First-principles data

| Compound | Symmetry | Method | Result |
|---|---|---|---|
| InZnTi2 | P4/mmm, no. 123 | r2SCAN | plasma frequency 3.46 eV; Fermi-surface rms average of vF 5.52 ×10⁵ m/s; resistivity–mean free path product (ρλ) 23.8 ×10⁻¹⁶ Ω m²; ħω_p,min 2.01 eV; largest intraband plasma frequency 4.00 eV; resistivity scaling figure of merit ρλ for the best axis 18.6 ×10⁻¹⁶ Ω m² |
| CsRaTaS4 | P21/m | r²SCAN+rVV10 | calculated lowest direct bandgap including spin-orbit interaction 3.08 eV |